{"compound": "Co3Pt", "space_group": "I4/mmm", "system": "(100) surface, 5.4 Å film", "method": "MACE-MPA-0 (machine-learned potential)", "surface energy σ [J/m2]": 2.3}
{"compound": "LiCaSb", "space_group": "Pnma", "system": "(001) surface, 12.3 Å film", "method": "r2SCAN", "surface energy σ [J/m2]": 0.8}
{"compound": "CoIrSc₂", "space_group": "Fm3̄m", "system": "(110)-oriented surface, 11.1 Å slab", "method": "HSE06", "remark": "doubtful: it includes the strain energy of another functional's geometry", "surface energy σ [J/m2]": 1.9}
{"compound": "Pd₂Mo", "space_group": "Cmcm", "system": "(100)-oriented surface, 8.2 Å slab", "method": "PBEsol", "surface energy σ [J/m2]": 2.6}
{"compound": "GaInBP₃", "space_group": "Cm", "system": "(010)-oriented surface, 9.1 Å slab", "method": "PET-OMAD-S+D3(BJ) (machine-learned potential)", "surface energy σ [J/m2]": 1.0}
{"compound": "Zn₃Ni₇", "space_group": "C2/m", "system": "(100)-oriented surface, 12.4 Å slab", "method": "SevenNet-0 (machine-learned potential)", "surface energy σ [J/m2]": 1.6}
{"compound": "Mn2GaGe", "space_group": "I4mm", "system": "(100) surface, 4.1 Å film", "method": "MACE-MPA-0 (machine-learned potential)", "surface energy σ [J/m2]": 1.5}
{"compound": "NiPt₃Ta", "space_group": "C2/c", "system": "(001)-oriented surface, 4.4 Å slab", "method": "EAM (force field)", "surface energy σ [J/m2]": 2.0}
{"compound": "Ga₂Pd₂YBa", "space_group": "P3̄m1", "system": "(112̄0)-oriented surface, 4.5 Å slab", "method": "PET-MAD-S 1.6 (machine-learned potential)", "surface energy σ [J/m2]": 1.0}
{"compound": "Pb₂MgS₂Se", "space_group": "P3m1", "system": "(112̄0)-oriented surface, 4.1 Å slab", "method": "WC", "remark": "doubtful: it includes the strain energy of another functional's geometry", "surface energy σ [J/m2]": 0.4}
{"compound": "CrV₅", "space_group": "P6₃/mmc", "system": "(101̄0)-oriented surface, 4.3 Å slab", "method": "SevenNet-0 (machine-learned potential)", "surface energy σ [J/m2]": 2.8}
{"compound": "FePd2Zn", "space_group": "P4/mmm", "system": "(110) surface, 7.8 Å film", "method": "r2SCAN", "remark": "doubtful: it includes the strain energy of another functional's geometry", "surface energy σ [J/m2]": 1.7}
{"compound": "HfLaAs₂", "space_group": "R3̄m", "system": "(101̄0)-oriented surface, 9.2 Å slab", "method": "PBEsol", "surface energy σ [J/m2]": 1.6}
{"compound": "MnKF₄", "space_group": "P2₁/c", "system": "(010)-oriented surface, 3.8 Å slab", "method": "HSE06", "surface energy σ [J/m2]": 0.3}
{"compound": "Au₆RuHf₂", "space_group": "C2/m", "system": "(001)-oriented surface, 18.5 Å slab", "method": "r2SCAN", "surface energy σ [J/m2]": 1.5}
{"compound": "Ag₈As", "space_group": "I4/mmm", "system": "(100)-oriented surface, 13.0 Å slab", "method": "MACE-MPA-0 (machine-learned potential)", "surface energy σ [J/m2]": 0.8}